First-principles data

We ran PET-MAD-S 1.6 (machine-learned potential) on CaPbTe2 (P4/mmm) (+1.6% biaxial strain in the (001) plane) and found that its E_strained − E_unstrained is 5.579 meV/atom and its mean in-plane stress (negative in compression) is 1.586 GPa.